Computed values

VASP (mBJ) gives 10 µm of 2H-GaN, doped to 1e16 cm⁻³ a breakdown voltage VB of 1790 V, a peak field Epk at the breakdown voltage of 2.76 MV/cm and an electron drift velocity at the breakdown field of 0.887 10⁷ cm/s.